Simulation summary

Compound & Space group & System & Functional & DOS within ~0.4 eV of E$_F$ [states/eV per atom] \\
\hline
CsCl-type IrAl & - & Mg-on-Al substitution, 1 in every 16 substituted & LAK & 0.172 \\
Bi4S2SeTe3 & Imm2 & - & DFT (r2SCAN) & 0.404 \\